Calculated properties

| Formula | Symmetry | Case | Method | Remark | Result |
|---|---|---|---|---|---|
| Ge$_4$PdPt$_3$Zr$_4$ | P$\bar{4}$3m | - | OFR2 | - | V/N 19 Å³ per atom |
| Cd$_2$S$_3$Se$_2$Zn$_3$ | R3m | - | PET-OMat-S (machine-learned potential) | - | B$_0$ 55 GPa |
| CsF$_6$InZn | P312 | - | DFT (LDA) | - | theoretical bandgap 4.1 eV |
| AgLu$_2$Pd | P4/mmm | uniaxial [110] strain of +0.5% | DFT-r2SCAN | - | lowest Γ-point phonon frequency excluding acoustic modes (imaginary reported as negative) 66.54 1/cm |
| NbNi$_4$V | Cmmm | - | RPA@r²SCAN | doubtful: the cell and its end members may not have kept one structure | enthalpy of mixing ΔH$_{mix}$ from the I4/mmm end members NbNi$_2$ and VNi$_2$ 0.178 meV per atom |
| Ca$_2$Pd$_3$Si | R$\bar{3}$m | ε$_{biax}$ = -1% in the (11$\bar{2}$0) plane | DFT-r2SCAN | - | lowest Γ-point phonon frequency excluding acoustic modes (imaginary reported as negative) 82.01 1/cm |
| LaMnO$_6$Sb | P312 | - | r²SCAN+rVV10 | - | net magnetic moment μ 0.3 μB per atom |
| MoP$_5$Ta$_2$Ti$_2$ | P$\bar{6}$m2 | - | DFT-r2SCAN | - | formation energy -1.0 eV per atom |
| AgCl$_4$Cu$_3$ | I$\bar{4}$2m | (001)-plane biaxial strain: +1.6%, cell clamped out of plane | HSEsol | - | theoretical lowest direct bandgap 2.075 eV; E$_{strain}$ 3.337 meV per atom; average in-plane normal stress (+ tensile, − compressive) 1.564 GPa |
| Cd$_3$SSe$_4$Zn$_2$ | Imm2 | ε$_{biax}$ = +0.75% in the (001) plane | Stillinger-Weber (force field) | - | V/N 25 Å³ per atom |
| Al$_2$As$_2$InP | Imm2 | at 2 GPa | DFT-HSE06 | - | theoretical bandgap 2.2 eV |
| Zr2Co | I4/mmm | on the lattice of Ti2Co | DFT-r2SCAN | - | N(E) within ~0.2 eV of E$_F$ 0.834 states/eV per atom; avg. Fermi velocity v$_F$ 3.738 10⁵ m/s |